Calculated properties

Co₅CuAl₆ [Cmmm] by PBEsol -> volume 11.5 Å³ per atom
SnHg₃Se₄ [I4̄2m], (100) facet, thickness t = 6.3 Å by r2SCAN -> electron affinity 4.05 eV
BiSF [P6₃mc], (112̄0) facet, thickness t = 4.0 Å by r2SCAN+rVV10 -> ionization potential 5.92 eV
CrCo7Rh [Imm2] by MACE-MPA-0 (machine-learned potential) -> transverse speed of sound in a polycrystal 3.459 km/s, elastic Debye temperature 509.8 K
Hf₂TiO₆ [P4₂/mnm], (001) facet, thickness t = 18.7 Å by HLE17 -> electron affinity 3.51 eV
SnGe14Si [R3m], neutral Ge vacancy (site 9 of 14), 48-atom cell by PBEsol (remark: doubtful) -> net spin moment of the cell 0.311 μB, largest spin moment on one atom 0.037 μB
Cs2Cd2AsBi [P4mm], Ga substituting for Cd, 1 in 8 by r2SCAN -> lattice constant a 4.918 Å, lattice constant c 8.812 Å, mean distance from the doped site to its 4 nearest neighbours 2.833 Å, change in volume per atom 0.165 %
ZnIn₅As₅Sb [Fmm2], distant dopant pair by MACE-MPA-0 (machine-learned potential) -> interaction energy of the pair (negative for attraction) 0.247 eV
La₃RuSn [P2₁/m], (010) facet, thickness t = 3.6 Å by vdW-DF-C09 -> work function 1.53 eV
ordered Cd₀.₇₅Zn₀.₂₅S₀.₂₅Te₀.₇₅ [R3m], (112̄0) facet, thickness t = 6.6 Å by HSE06 -> calculated smallest direct gap 2.341 eV
TiNbC [R3m], neutral interstitial titanium, 24-atom cell, chemical potentials of the pure elements by vdW-DF-C09 (remark: doubtful: it includes the strain energy of another functional's geometry) -> formation energy 4.22 eV
Sr₂CaNAs [Imma] by r2SCAN -> calculated widest gap near the Fermi level 0.738 eV, calculated gap between filled and empty levels 0.738 eV